Relaxed structures from a DFT study of Co on Hf's site in HfZrO4 (P-1)

They can include metastable forms and reference structures, such as a clean host or a free molecule. Learned potentials proposed many of the starting structures, and made any amorphous part.

A periodic cell (CoHf11O48Zr12, charge +2, net moment 1 μB), relaxed in DD-RSH-CAM with forces of up to 0.35 eV/Å left:
72
Lattice="-6.0065 5.1987 -5.2178 -6.0416 -5.2094 -5.2139 -3.3502 0.0228 10.493" pbc="T T T"
O -8.554 -0.935 -7.074
Zr -10.207 0.2 -6.732
Hf -7.318 -2.331 -6.278
Hf -7.323 2.82 -6.319
O -9.016 1.69 -5.993
O -10.948 -1.282 -5.324
O -6.29 -3.976 -5.144
O -11.36 1.265 -5.112
O -6.233 1.376 -5.09
O -8.125 3.526 -4.474
O -8.14 -1.67 -4.434
Hf -9.803 2.401 -4.171
Hf -9.815 -2.787 -4.1
Zr -6.961 -0.149 -3.794
Zr -12.047 -0.239 -3.696
O -4.236 -1.752 -3.627
O -8.606 0.916 -3.401
O -5.101 -1.234 -2.825
O -10.468 -1.337 -2.712
O -5.37 3.881 -2.73
O -5.737 -3.837 -2.57
O -10.887 1.321 -2.506
O -5.745 1.344 -2.466
O -7.508 -0.898 -1.886
O -2.497 -0.879 -1.863
O -12.779 -0.909 -1.819
O -7.716 4.269 -1.828
Zr -14.465 0.174 -1.503
Zr -9.293 0.195 -1.514
Zr -4.165 0.318 -1.445
Hf -6.48 -2.454 -1.058
Hf -6.459 2.826 -1.081
O -8.165 1.705 -0.757
O -8.135 -3.541 -0.739
O -2.978 1.726 -0.734
O -4.901 -1.265 -0.182
O -9.977 -1.279 -0.123
O -10.474 1.253 0.116
O -5.33 1.292 0.163
O -12.327 -1.688 0.803
O -7.195 -1.699 0.774
O -7.276 3.557 0.763
Hf -8.89 -2.781 1.12
Hf -8.928 2.375 1.118
Zr -11.1 -0.244 1.538
Zr -6.026 -0.199 1.533
Zr -0.954 -0.244 1.53
O -7.705 0.911 1.846
O -7.663 -4.218 1.932
O -12.761 0.882 1.924
O -2.602 0.928 1.896
O -9.565 -1.339 2.504
O -4.466 -1.349 2.496
O -9.521 3.904 2.529
O -10.024 -3.846 2.761
O -4.91 1.336 2.774
O -10.011 1.374 2.759
O -6.788 -0.956 3.461
Zr -3.373 0.224 3.716
Zr -8.445 0.257 3.75
Hf -5.579 -2.498 4.032
Hf -5.55 2.827 4.164
O -7.241 1.715 4.496
O -7.241 -3.54 4.654
O -9.285 -1.074 5.078
O -9.105 3.963 5.154
O -4.407 -1.314 5.253
O -4.387 1.299 5.374
Co -8.103 -3.539 6.271
Hf -8.011 2.438 6.359
Zr -5.049 -0.026 6.892
O -6.793 0.93 7.099

A periodic cell (CoHf11O48Zr12, charge +2, net moment 3 μB), relaxed in DD-RSH-CAM with forces of up to 0.24 eV/Å left:
72
Lattice="-6.0065 5.1987 -5.2178 -6.0416 -5.2094 -5.2139 -3.3502 0.0228 10.493" pbc="T T T"
O -8.559 -0.933 -7.076
Zr -10.231 0.195 -6.718
Hf -7.324 -2.328 -6.282
Hf -7.316 2.819 -6.321
O -9.023 1.686 -6.01
O -10.945 -1.284 -5.321
O -6.275 -3.981 -5.132
O -11.356 1.258 -5.091
O -6.231 1.368 -5.09
O -8.124 3.53 -4.484
O -8.139 -1.672 -4.435
Hf -9.803 2.399 -4.177
Hf -9.81 -2.795 -4.089
Zr -6.967 -0.145 -3.792
Zr -12.048 -0.245 -3.694
O -8.599 0.919 -3.404
O -5.071 -1.22 -2.85
O -10.461 -1.341 -2.707
O -5.373 3.875 -2.719
O -5.791 -3.843 -2.485
O -10.874 1.314 -2.509
O -5.743 1.337 -2.465
O -7.501 -0.901 -1.888
O -2.505 -0.893 -1.873
O -12.775 -0.917 -1.819
O -7.725 4.255 -1.83
Zr -14.446 0.181 -1.495
Zr -9.294 0.187 -1.51
Zr -4.161 0.322 -1.439
Hf -6.466 2.818 -1.077
Hf -6.497 -2.47 -1.04
O -8.166 1.695 -0.756
O -8.158 -3.54 -0.731
O -2.967 1.717 -0.722
O -4.907 -1.268 -0.193
O -9.976 -1.281 -0.114
O -10.478 1.252 0.116
O -5.326 1.294 0.165
O -12.325 -1.685 0.802
O -7.197 -1.706 0.799
O -7.272 3.544 0.762
Hf -8.89 -2.789 1.127
Hf -8.933 2.376 1.119
Zr -11.101 -0.245 1.541
Zr -6.03 -0.198 1.533
Zr -0.951 -0.247 1.54
O -7.71 0.913 1.846
O -7.682 -4.255 1.905
O -12.822 0.844 1.88
O -2.599 0.923 1.901
O -9.573 -1.338 2.505
O -4.461 -1.346 2.479
O -9.52 3.902 2.537
O -10.019 -3.845 2.769
O -4.909 1.336 2.777
O -10.022 1.371 2.756
O -6.769 -0.924 3.461
Zr -3.377 0.22 3.721
Zr -8.443 0.256 3.746
Hf -5.568 -2.491 4.009
Hf -5.546 2.822 4.166
O -7.229 -3.492 4.541
O -7.241 1.712 4.503
O -9.273 -1.09 5.084
O -9.102 3.957 5.156
O -4.392 -1.306 5.255
O -4.4 1.299 5.38
Co -8.098 -3.445 6.278
Hf -8.01 2.441 6.361
O -7.555 -1.672 6.823
Zr -5.039 -0.028 6.897
O -6.777 0.955 7.119

A periodic cell (CoHf11O48Zr12, charge +1, net moment 2 μB), relaxed in DD-RSH-CAM with forces of up to 0.25 eV/Å left:
72
Lattice="-6.0065 5.1987 -5.2178 -6.0416 -5.2094 -5.2139 -3.3502 0.0228 10.493" pbc="T T T"
O -8.584 -0.888 -7.113
Zr -10.318 0.184 -6.641
Hf -7.4 -2.381 -6.308
Hf -7.379 2.797 -6.282
O -9.069 1.678 -6.015
O -10.955 -1.283 -5.306
O -6.125 -3.869 -5.05
O -6.234 1.272 -5.09
O -11.346 1.263 -4.994
O -8.158 -1.679 -4.48
O -8.106 3.516 -4.446
Hf -9.834 -2.83 -4.102
Hf -9.776 2.387 -4.099
Zr -6.908 -0.261 -3.694
Zr -12.064 -0.213 -3.624
O -8.586 0.902 -3.357
O -5.374 -1.448 -2.79
O -10.51 -1.337 -2.693
O -5.318 3.839 -2.719
O -5.795 1.31 -2.461
O -10.883 1.362 -2.419
O -5.889 -4.043 -2.292
O -2.541 -0.916 -1.85
O -7.671 -0.951 -1.837
O -12.835 -0.897 -1.766
O -7.684 4.247 -1.837
Zr -14.589 0.143 -1.468
Zr -9.328 0.212 -1.496
Zr -4.232 0.197 -1.505
Hf -6.448 -2.427 -1.091
Hf -6.47 2.805 -1.069
O -3.028 1.678 -0.758
O -8.156 -3.537 -0.689
O -8.154 1.686 -0.715
O -10.039 -1.266 -0.08
O -4.913 -1.283 -0.126
O -10.486 1.289 0.177
O -5.348 1.267 0.158
O -7.239 -1.682 0.779
O -12.393 -1.631 0.818
O -7.228 3.537 0.81
Hf -8.916 -2.817 1.134
Hf -8.902 2.39 1.141
Zr -11.088 -0.256 1.543
Zr -6.041 -0.234 1.53
Zr -0.852 -0.169 1.56
O -12.942 1.029 1.722
O -7.712 0.917 1.889
O -2.552 0.949 1.876
O -7.71 -4.22 1.993
O -9.6 -1.347 2.518
O -4.451 -1.319 2.505
O -9.578 3.879 2.548
O -10.082 -3.874 2.811
O -10.051 1.347 2.778
O -4.888 1.351 2.776
O -6.794 -0.954 3.413
Zr -3.304 0.252 3.727
Zr -8.457 0.254 3.751
Hf -5.453 -2.318 4.142
Hf -5.567 2.828 4.173
O -7.222 -3.479 4.44
O -7.257 1.708 4.502
O -9.163 -1.229 5.112
O -4.008 -1.243 5.15
O -9.154 3.948 5.168
O -4.462 1.299 5.401
O -6.385 -1.699 6.008
Co -8.057 -2.531 6.145
Hf -8.039 2.4 6.375
Zr -5.177 -0.197 6.788
O -6.84 0.921 7.106

A periodic cell (CoHf11O48Zr12, net moment 1 μB), relaxed in DD-RSH-CAM with forces of up to 0.27 eV/Å left:
72
Lattice="-6.0065 5.1987 -5.2178 -6.0416 -5.2094 -5.2139 -3.3502 0.0228 10.493" pbc="T T T"
O -8.568 -0.899 -7.088
Zr -10.302 0.194 -6.671
Hf -7.359 -2.39 -6.289
Hf -7.374 2.795 -6.294
O -9.072 1.695 -6.022
O -10.948 -1.284 -5.318
O -6.15 -3.911 -5.156
O -6.239 1.304 -5.082
O -11.352 1.26 -5.029
O -8.146 -1.694 -4.447
O -8.107 3.522 -4.446
Hf -9.827 -2.827 -4.119
Co -4.728 -2.663 -4.085
Hf -9.792 2.404 -4.105
Zr -6.911 -0.244 -3.699
Zr -12.067 -0.218 -3.647
O -8.614 0.912 -3.369
O -10.509 -1.335 -2.702
O -5.397 -1.299 -2.678
O -5.302 3.894 -2.744
O -5.794 1.372 -2.475
O -5.852 -3.938 -2.384
O -10.924 1.363 -2.424
O -2.549 -0.91 -1.854
O -12.835 -0.907 -1.793
O -7.708 -0.937 -1.831
O -7.65 4.282 -1.847
Zr -14.603 0.163 -1.49
Zr -9.347 0.222 -1.503
Zr -4.243 0.209 -1.515
Hf -6.457 -2.39 -1.09
Hf -6.471 2.82 -1.078
O -3.02 1.691 -0.756
O -8.165 -3.515 -0.732
O -8.146 1.695 -0.74
O -10.041 -1.28 -0.089
O -4.907 -1.279 -0.094
O -5.351 1.264 0.14
O -10.441 1.264 0.182
O -7.238 -1.693 0.786
O -12.384 -1.625 0.812
O -7.217 3.517 0.799
Hf -8.927 -2.839 1.114
Hf -8.901 2.385 1.134
Zr -6.042 -0.227 1.536
Zr -0.848 -0.158 1.521
Zr -11.077 -0.258 1.559
O -7.744 -4.287 1.9
O -7.715 0.917 1.883
O -2.559 0.934 1.853
O -12.832 1.027 1.878
O -9.579 -1.349 2.514
O -4.452 -1.318 2.513
O -9.6 3.857 2.533
O -10.076 -3.856 2.768
O -10.047 1.333 2.788
O -4.888 1.355 2.757
O -6.792 -0.932 3.401
Zr -3.309 0.246 3.715
Zr -8.467 0.235 3.777
Hf -5.504 -2.31 4.181
Hf -5.57 2.833 4.161
O -7.106 -3.705 4.432
O -7.256 1.71 4.507
O -3.976 -1.254 5.126
O -9.214 -1.181 5.117
O -9.155 3.942 5.149
O -4.465 1.283 5.368
O -6.346 -1.674 5.958
Hf -8.031 2.416 6.37
Zr -5.197 -0.225 6.756
O -6.84 0.936 7.106

A periodic cell (CoHf11O48Zr12, charge -1, net moment 4 μB), relaxed in DD-RSH-CAM with forces of up to 0.13 eV/Å left:
72
Lattice="-6.0065 5.1987 -5.2178 -6.0416 -5.2094 -5.2139 -3.3502 0.0228 10.493" pbc="T T T"
O -8.575 -0.897 -7.062
Zr -10.269 0.255 -6.73
Hf -7.354 -2.378 -6.294
Hf -7.342 2.826 -6.288
O -9.042 1.713 -5.975
O -10.954 -1.272 -5.331
O -6.234 1.284 -5.08
O -6.159 -3.862 -5.028
O -11.34 1.286 -5.018
O -8.136 -1.702 -4.446
O -8.085 3.519 -4.429
Hf -9.827 -2.825 -4.122
Hf -9.761 2.384 -4.092
Zr -6.872 -0.284 -3.689
Zr -12.056 -0.216 -3.671
O -8.584 0.891 -3.357
O -5.355 -1.425 -2.735
O -10.493 -1.346 -2.72
O -5.349 3.822 -2.729
O -5.79 1.308 -2.463
O -10.898 1.34 -2.432
O -5.947 -4.014 -2.299
O -12.8 -0.9 -1.796
O -7.667 -0.933 -1.822
O -2.53 -0.9 -1.835
O -7.689 4.265 -1.819
Zr -9.34 0.214 -1.492
Zr -4.237 0.187 -1.513
Zr -14.475 0.261 -1.437
Hf -6.458 -2.418 -1.084
Hf -6.461 2.819 -1.078
O -3.022 1.689 -0.769
O -8.206 -3.493 -0.732
O -8.158 1.693 -0.738
O -10.06 -1.261 -0.1
O -4.912 -1.272 -0.107
O -5.348 1.27 0.147
O -10.479 1.292 0.183
O -12.376 -1.691 0.82
O -7.241 -1.694 0.801
O -7.221 3.514 0.799
Hf -8.947 -2.799 1.133
Hf -8.92 2.393 1.136
Zr -6.038 -0.228 1.538
Zr -0.846 -0.157 1.548
Zr -11.234 -0.175 1.567
O -7.737 -4.28 1.877
O -12.941 0.941 1.877
O -7.721 0.916 1.866
O -2.59 0.914 1.852
O -9.621 -1.321 2.514
O -4.469 -1.336 2.504
O -9.585 3.87 2.526
O -10.046 -3.849 2.82
O -4.901 1.349 2.77
O -10.04 1.362 2.794
O -6.781 -0.894 3.414
Zr -8.479 0.236 3.747
Zr -3.329 0.231 3.728
Hf -5.574 -2.377 4.161
Hf -5.567 2.83 4.164
O -7.228 -3.507 4.465
O -7.274 1.72 4.484
O -4.04 -1.255 5.137
O -9.17 -1.209 5.114
O -9.129 3.983 5.148
O -4.472 1.286 5.403
O -6.384 -1.686 6.027
Co -7.912 -2.762 6.2
Hf -8.032 2.396 6.367
Zr -5.155 -0.22 6.785
O -6.836 0.915 7.103

A periodic cell (CoHf11O48Zr12, charge -2, net moment 3 μB), relaxed in DD-RSH-CAM:
72
Lattice="-6.0065 5.1987 -5.2178 -6.0416 -5.2094 -5.2139 -3.3502 0.0228 10.493" pbc="T T T"
O -8.559 -0.92 -7.033
Zr -10.241 0.252 -6.756
Hf -7.339 -2.408 -6.28
Hf -7.337 2.832 -6.29
O -9.036 1.716 -5.966
O -10.951 -1.268 -5.331
O -6.317 -3.951 -5.133
O -6.237 1.288 -5.072
O -11.347 1.289 -5.036
O -8.139 -1.715 -4.419
O -8.083 3.517 -4.423
Hf -9.832 -2.826 -4.124
Hf -9.777 2.388 -4.091
Zr -6.89 -0.27 -3.683
Zr -12.053 -0.216 -3.671
O -8.592 0.903 -3.353
O -10.494 -1.348 -2.72
O -5.389 -1.321 -2.665
O -5.338 3.846 -2.732
O -5.796 1.347 -2.466
O -5.903 -3.952 -2.369
O -10.906 1.333 -2.44
O -12.8 -0.91 -1.801
O -7.702 -0.937 -1.815
O -2.523 -0.886 -1.815
O -7.667 4.285 -1.815
Zr -9.353 0.221 -1.486
Zr -4.245 0.196 -1.517
Zr -14.484 0.269 -1.442
Hf -6.456 -2.401 -1.085
Hf -6.457 2.831 -1.079
O -3.052 1.715 -0.777
O -8.193 -3.497 -0.746
O -8.151 1.695 -0.741
O -10.055 -1.274 -0.106
O -4.903 -1.273 -0.087
O -5.36 1.264 0.145
O -10.466 1.278 0.181
O -12.36 -1.714 0.823
O -7.236 -1.697 0.801
O -7.208 3.502 0.805
Hf -8.949 -2.804 1.122
Hf -8.917 2.395 1.132
Zr -6.037 -0.228 1.548
Zr -0.846 -0.153 1.521
Zr -11.22 -0.192 1.591
O -7.741 -4.297 1.849
O -2.602 0.903 1.843
O -12.86 0.879 1.915
O -7.722 0.912 1.866
O -9.593 -1.324 2.522
O -4.472 -1.338 2.514
O -9.582 3.866 2.529
O -10.032 -3.826 2.774
O -4.91 1.346 2.763
O -10.032 1.364 2.802
O -6.789 -0.892 3.418
Zr -3.33 0.223 3.724
Zr -8.49 0.228 3.756
Hf -5.609 -2.379 4.204
Hf -5.571 2.825 4.161
O -7.248 -3.527 4.439
O -7.273 1.711 4.488
O -3.969 -1.262 5.121
O -9.209 -1.19 5.125
O -9.107 3.954 5.151
O -4.465 1.278 5.376
O -6.274 -1.655 6.022
Co -7.996 -2.758 6.298
Hf -8.031 2.402 6.369
Zr -5.148 -0.228 6.772
O -6.841 0.915 7.106

A periodic cell (CoHf11O48Zr12, charge -3, net moment 2 μB), relaxed in DD-RSH-CAM with forces of up to 0.17 eV/Å left:
72
Lattice="-6.0065 5.1987 -5.2178 -6.0416 -5.2094 -5.2139 -3.3502 0.0228 10.493" pbc="T T T"
O -8.546 -0.92 -7.014
Zr -10.237 0.262 -6.772
Hf -7.333 -2.408 -6.27
Hf -7.335 2.839 -6.271
O -9.038 1.729 -5.967
O -10.951 -1.255 -5.326
O -6.417 -4.015 -5.197
O -6.236 1.307 -5.061
O -11.341 1.301 -5.016
O -8.129 -1.736 -4.392
O -8.068 3.511 -4.401
Hf -9.828 -2.826 -4.123
Hf -9.771 2.389 -4.076
Zr -6.879 -0.28 -3.667
Zr -12.053 -0.21 -3.672
O -8.578 0.894 -3.356
O -10.496 -1.355 -2.717
O -5.327 3.853 -2.724
O -5.424 -1.252 -2.566
O -5.798 1.371 -2.461
O -10.888 1.333 -2.447
O -5.952 -3.985 -2.303
O -12.793 -0.898 -1.789
O -7.739 -0.949 -1.8
O -2.507 -0.865 -1.789
O -7.665 4.283 -1.799
Zr -9.359 0.22 -1.486
Zr -4.251 0.187 -1.511
Zr -14.506 0.259 -1.458
Hf -6.45 -2.394 -1.071
Hf -6.453 2.835 -1.074
O -8.214 -3.466 -0.76
O -3.079 1.749 -0.787
O -8.155 1.699 -0.746
O -10.054 -1.272 -0.099
O -4.886 -1.272 -0.042
O -5.366 1.257 0.15
O -10.474 1.283 0.177
O -12.34 -1.738 0.837
O -7.222 -1.715 0.829
O -7.18 3.464 0.828
Hf -8.948 -2.81 1.122
Hf -8.923 2.403 1.127
Zr -0.828 -0.133 1.529
Zr -11.216 -0.197 1.601
Zr -6.034 -0.221 1.566
O -7.791 -4.376 1.766
O -7.737 0.898 1.849
O -2.614 0.887 1.836
O -12.864 0.81 1.905
O -9.578 -1.321 2.52
O -4.474 -1.344 2.542
O -9.573 3.865 2.551
O -10.032 -3.81 2.75
O -4.913 1.346 2.761
O -10.035 1.37 2.807
O -6.77 -0.842 3.446
Zr -3.32 0.225 3.734
Zr -8.498 0.237 3.764
O -7.257 -3.496 4.211
Hf -5.621 -2.366 4.215
Hf -5.572 2.826 4.163
O -7.284 1.731 4.478
O -3.902 -1.247 5.131
O -9.259 -1.136 5.107
O -9.085 3.946 5.166
O -4.477 1.282 5.366
O -6.193 -1.654 6.031
Co -7.958 -2.84 6.092
Hf -8.03 2.408 6.379
Zr -5.139 -0.22 6.778
O -6.855 0.898 7.1

A periodic cell (CoHf11O48Zr12, charge -4, net moment 1 μB), relaxed in DD-RSH-CAM with forces of up to 0.19 eV/Å left:
72
Lattice="-6.0065 5.1987 -5.2178 -6.0416 -5.2094 -5.2139 -3.3502 0.0228 10.493" pbc="T T T"
O -8.509 -0.907 -7.027
Zr -10.269 0.32 -6.829
Hf -7.321 -2.396 -6.28
Hf -7.33 2.831 -6.258
O -8.937 1.679 -5.896
O -6.472 -4.058 -5.27
O -10.969 -1.246 -5.309
O -11.359 1.308 -5.023
O -6.214 1.328 -5.046
O -8.138 -1.739 -4.392
O -8.072 3.51 -4.399
Hf -9.842 -2.81 -4.128
Hf -9.773 2.389 -4.091
Zr -6.913 -0.253 -3.7
Zr -12.044 -0.205 -3.672
Co -4.411 -2.714 -3.325
O -8.581 0.915 -3.329
O -10.487 -1.35 -2.711
O -5.339 3.872 -2.733
O -5.444 -1.142 -2.602
O -5.787 1.41 -2.452
O -6.085 -3.976 -2.418
O -10.896 1.326 -2.443
O -12.79 -0.903 -1.792
O -7.728 -0.939 -1.804
O -2.506 -0.862 -1.783
O -7.683 4.278 -1.804
Zr -9.342 0.222 -1.479
Zr -4.238 0.225 -1.502
Hf -6.4 -2.412 -1.097
Hf -6.453 2.86 -1.077
O -8.2 -3.489 -0.77
O -3.098 1.784 -0.805
O -8.145 1.705 -0.74
O -10.041 -1.284 -0.103
O -4.857 -1.26 -0.055
O -10.455 1.271 0.177
O -5.37 1.26 0.15
O -12.319 -1.762 0.835
O -7.199 -1.72 0.816
O -7.2 3.483 0.829
Hf -8.927 -2.818 1.096
Hf -8.919 2.405 1.128
Zr -0.849 -0.127 1.487
Zr -11.178 -0.232 1.604
Zr -6.026 -0.231 1.558
O -7.773 -4.357 1.782
O -12.827 0.754 1.833
O -7.727 0.897 1.844
O -2.666 0.866 1.803
O -9.529 -1.332 2.507
O -4.478 -1.347 2.532
O -9.576 3.873 2.538
O -10.037 -3.801 2.711
O -10.014 1.372 2.805
O -4.929 1.353 2.758
O -6.768 -0.854 3.451
Zr -3.329 0.218 3.72
Zr -8.503 -4.914 3.768
Zr -8.489 0.236 3.765
Hf -5.668 -2.396 4.244
Hf -5.573 2.825 4.159
O -7.274 -3.509 4.278
O -7.274 1.723 4.48
O -3.928 -1.251 5.132
O -9.301 -1.101 5.084
O -9.062 3.939 5.162
O -4.472 1.27 5.35
O -6.21 -1.682 6.063
Hf -8.025 2.422 6.392
Zr -5.129 -0.22 6.773
O -6.843 0.904 7.099

A periodic cell (CoHf11O48Zr12, charge -4, net moment 3 μB), relaxed in DD-RSH-CAM with forces of up to 0.11 eV/Å left:
72
Lattice="-6.0065 5.1987 -5.2178 -6.0416 -5.2094 -5.2139 -3.3502 0.0228 10.493" pbc="T T T"
O -8.498 -0.874 -7.033
Zr -10.306 0.356 -6.822
Hf -7.328 -2.387 -6.291
Hf -7.336 2.822 -6.249
O -8.906 1.651 -5.858
O -6.458 -4.047 -5.273
O -10.983 -1.254 -5.29
O -11.379 1.299 -5.009
O -6.207 1.318 -5.044
O -8.146 -1.732 -4.405
O -8.077 3.505 -4.397
Hf -9.846 -2.812 -4.127
Hf -9.773 2.385 -4.095
Zr -6.917 -0.251 -3.701
Zr -12.042 -0.214 -3.663
Co -4.435 -2.709 -3.454
O -8.583 0.911 -3.32
O -10.473 -1.353 -2.699
O -5.386 -1.175 -2.667
O -5.347 3.853 -2.723
O -6.122 -3.932 -2.506
O -10.893 1.322 -2.432
O -5.785 1.392 -2.447
O -12.789 -0.907 -1.785
O -7.677 -0.914 -1.8
O -2.521 -0.877 -1.793
O -7.678 4.285 -1.798
Zr -9.325 0.216 -1.473
Zr -4.235 0.234 -1.495
Hf -6.358 -2.431 -1.102
Hf -6.453 2.858 -1.072
O -8.187 -3.506 -0.766
O -3.096 1.786 -0.815
O -8.151 1.711 -0.733
O -10.037 -1.281 -0.096
O -4.848 -1.244 -0.054
O -10.457 1.269 0.186
O -5.372 1.265 0.153
O -12.327 -1.747 0.843
O -7.191 -1.721 0.823
O -7.213 3.486 0.831
Hf -8.917 -2.818 1.092
Hf -8.921 2.403 1.134
Zr -0.848 -0.139 1.483
Zr -11.179 -0.224 1.613
Zr -6.026 -0.232 1.558
O -7.77 -4.353 1.798
O -12.846 0.816 1.82
O -2.688 0.855 1.795
O -7.728 0.896 1.854
O -4.484 -1.355 2.538
O -9.532 -1.333 2.509
O -9.58 3.876 2.537
O -10.046 -3.806 2.706
O -10.02 1.374 2.808
O -4.938 1.357 2.764
O -6.766 -0.854 3.462
Zr -3.329 0.222 3.715
Zr -8.504 -4.915 3.769
Zr -8.487 0.235 3.769
Hf -5.655 -2.405 4.233
Hf -5.572 2.828 4.169
O -7.272 -3.509 4.304
O -7.27 1.723 4.486
O -3.961 -1.254 5.139
O -9.281 -1.124 5.094
O -9.062 3.936 5.158
O -4.469 1.271 5.351
O -6.238 -1.711 6.089
Hf -8.029 2.424 6.395
Zr -5.129 -0.218 6.778
O -6.833 0.91 7.102

A periodic cell (CoHf11O48Zr12, charge -5), relaxed in DD-RSH-CAM with forces of up to 0.12 eV/Å left:
72
Lattice="-6.0065 5.1987 -5.2178 -6.0416 -5.2094 -5.2139 -3.3502 0.0228 10.493" pbc="T T T"
O -8.574 -0.897 -7.018
Zr -10.245 0.272 -6.67
Hf -7.324 -2.386 -6.308
Hf -7.323 2.85 -6.251
O -9.02 1.734 -5.891
O -10.951 -1.251 -5.291
O -6.52 -4.012 -5.205
O -11.333 1.311 -4.98
O -6.248 1.321 -5.036
O -8.147 -1.716 -4.39
O -8.07 3.537 -4.369
Hf -9.817 -2.823 -4.114
Hf -9.764 2.422 -4.035
Zr -6.881 -0.276 -3.672
Zr -12.06 -0.211 -3.654
O -8.592 0.904 -3.33
O -10.483 -1.346 -2.712
O -5.309 3.873 -2.696
O -5.46 -1.215 -2.538
O -5.802 1.393 -2.458
O -10.929 1.325 -2.397
O -5.959 -3.98 -2.256
O -7.758 -0.95 -1.784
O -12.799 -0.927 -1.823
O -2.524 -0.862 -1.766
O -7.657 4.303 -1.774
Zr -9.355 0.233 -1.458
Zr -4.257 0.192 -1.506
Zr -14.451 0.3 -1.399
Hf -6.465 -2.383 -1.058
Hf -6.448 2.847 -1.073
O -8.108 1.71 -0.76
O -3.109 1.782 -0.803
O -8.234 -3.447 -0.745
O -10.073 -1.268 -0.118
O -4.887 -1.278 -0.04
O -10.321 1.291 0.207
O -5.36 1.255 0.164
O -7.161 3.463 0.825
O -12.325 -1.783 0.88
O -7.219 -1.71 0.859
Hf -8.961 -2.806 1.173
Hf -8.899 2.428 1.155
Zr -11.32 -0.112 1.523
Zr -0.8 -0.094 1.528
Zr -6.02 -0.219 1.6
O -7.794 -4.403 1.727
O -7.721 0.914 1.856
O -2.608 0.907 1.855
O -12.878 0.952 2.099
O -9.595 -1.276 2.49
O -4.429 -1.31 2.52
O -9.598 3.863 2.572
O -10.103 -3.793 2.714
O -10.035 1.39 2.83
O -4.904 1.371 2.768
O -6.688 -0.727 3.491
Zr -8.499 0.226 3.758
Zr -3.335 0.215 3.756
O -7.652 -3.047 3.895
Hf -5.571 2.829 4.176
Hf -5.745 -2.462 4.302
O -7.311 1.765 4.483
O -9.331 -1.08 5.089
O -3.911 -1.241 5.159
O -9.111 3.918 5.202
O -4.49 1.274 5.364
Co -7.372 -3.636 5.687
O -6.235 -1.682 6.074
Hf -8.041 2.42 6.391
Zr -5.141 -0.234 6.785
O -6.884 0.868 7.091

A periodic cell (CoHf11O48Zr12, charge -5, net moment 2 μB), relaxed in DD-RSH-CAM with forces of up to 0.13 eV/Å left:
72
Lattice="-6.0065 5.1987 -5.2178 -6.0416 -5.2094 -5.2139 -3.3502 0.0228 10.493" pbc="T T T"
O -8.599 -0.959 -7.017
Zr -10.236 0.249 -6.711
Hf -7.339 -2.388 -6.283
Hf -7.339 2.836 -6.261
O -9.022 1.709 -5.912
O -10.955 -1.261 -5.295
O -6.492 -3.989 -5.186
O -11.339 1.301 -5.013
O -6.251 1.299 -5.032
O -8.16 -1.706 -4.382
O -8.089 3.526 -4.384
Hf -9.84 -2.817 -4.099
Hf -9.779 2.403 -4.052
Zr -12.075 -0.198 -3.659
Zr -6.896 -0.274 -3.65
O -8.609 0.906 -3.319
O -10.495 -1.321 -2.685
O -5.317 3.876 -2.713
O -5.45 -1.224 -2.555
O -5.803 1.397 -2.451
O -10.948 1.342 -2.437
O -5.918 -3.972 -2.309
O -12.856 -0.91 -1.835
O -7.743 -0.943 -1.772
O -2.534 -0.876 -1.785
O -7.657 4.311 -1.778
Zr -4.258 0.195 -1.504
Zr -9.404 0.217 -1.446
Hf -6.457 -2.387 -1.067
Hf -6.47 2.844 -1.067
Hf -11.607 -2.292 -0.993
O -8.202 -3.462 -0.756
O -3.098 1.747 -0.765
O -8.134 1.719 -0.748
O -4.88 -1.274 -0.057
O -9.91 -1.346 -0.04
O -10.356 1.335 0.202
O -5.37 1.257 0.166
O -7.163 3.447 0.831
O -12.328 -1.784 0.891
O -7.174 -1.74 0.877
Hf -8.941 -2.803 1.172
Hf -8.892 2.414 1.161
Zr -11.193 -0.169 1.54
Zr -0.823 -0.113 1.526
Zr -6.016 -0.211 1.591
O -7.821 -4.439 1.686
O -7.729 0.885 1.854
O -2.606 0.916 1.858
O -12.792 0.897 2.044
O -9.573 -1.291 2.546
O -4.427 -1.307 2.507
O -9.631 3.857 2.549
O -10.131 -3.792 2.723
O -9.999 1.387 2.838
O -4.903 1.396 2.769
O -6.68 -0.729 3.499
Zr -8.527 -4.932 3.747
Zr -8.479 0.235 3.787
Zr -3.344 0.25 3.755
O -7.536 -3.166 3.885
Hf -5.673 -2.411 4.25
O -7.305 1.777 4.484
O -3.935 -1.229 5.149
O -9.289 -1.118 5.119
O -9.138 3.909 5.19
O -4.479 1.277 5.368
Co -7.569 -3.288 5.837
O -6.28 -1.662 6.045
Hf -8.04 2.42 6.383
Zr -5.155 -0.225 6.763
O -6.884 0.879 7.098
